Calculated properties

Calculations on the reaction MoO2Cl2 → MoO2Cl* + Cl* at a full inhibitor layer of butanal (bound by butanal → C4H7O* + ½ H2; 5.6 per nm²) on clean (100)-oriented TiN surface (in-plane cell area 1.78 nm²) with r2SCAN+rVV10 (remark: not checked against measurements) yield a reaction energy to the adsorbed products, relative to the separated reactants of -1.00 eV.
Calculations on the reaction CF3C(O)2CHC(CF3)O* → hfac* + O* on Ir(211) (hfac: hexafluoroacetylacetonate) with r2SCAN+rVV10//rev-vdW-DF2 (remark: not checked against measurements) yield a reaction energy at infinite separation of the adsorbed species of -1.04 eV.
Calculations on the reaction O-H* + MoCp2H2 → O-MoH(C5H5)2* + H2 (MoCp2H2 = bis(cyclopentadienyl)dihydridomolybdenum) on hydroxylated monoclinic ZrO2(-111) facet bearing 4.5 bridging OH groups per square nanometer (in-plane cell area 1.33 nm²) with rev-vdW-DF2//r2SCAN+rVV10 (remark: not checked against measurements) yield a reaction energy to the adsorbed products, relative to the separated reactants of -0.60 eV, a ΔE, separated reactants → separated products of -0.48 eV and an E_des of the gaseous product of 0.12 eV.
With RPBE//rev-vdW-DF2, we obtain for the dissociation of adsorbed CC(O)CO into adsorbed CC(C)O and O on Mo(111) (remark: not checked against measurements) a reaction energy at infinite separation of the adsorbed species of -0.70 eV.
With r2SCAN+rVV10, we obtain for the ligand transfer F* + SiCl4 → Cl* + SiFCl3, which hands Cl to a top Al atom (originally bonded to 5 F) on α-AlF3(01-12) (CN = 5 site) (1.92 nm² slab cell) (remark: not checked against measurements; the ligand ends on another atom) an E_rxn, isolated reactants to isolated products of -0.19 eV and a desorption energy of the volatile product of 0.43 eV.
With r2SCAN+rVV10//rev-vdW-DF2, we obtain for the reaction Al(Me-amd)(C2H5)* → Al(Me-amd)* + C2H5* on Al-terminated θ-CuAl2(001) (Me-amd: N,N'-dimethylacetamidinate) (remark: this method puts whole depositions too far uphill) a reaction energy at infinite separation of the adsorbed species of 0.38 eV.
With r2SCAN+rVV10//rev-vdW-DF2, we obtain for the elementary step CH2NH2* → CH2NH* + H* on the Si-terminated (210) surface of TiSi (cell with b < c < a) (remark: not checked against measurements) a reaction energy at infinite separation of the adsorbed species of 0.06 eV.
With r2SCAN+rVV10//rev-vdW-DF2, we obtain for CH4_ads → CH3_ads + H_ads on silicon-terminated Mo3Si(110) (remark: not checked against measurements) a reaction energy at infinite separation of the adsorbed species of 0.21 eV.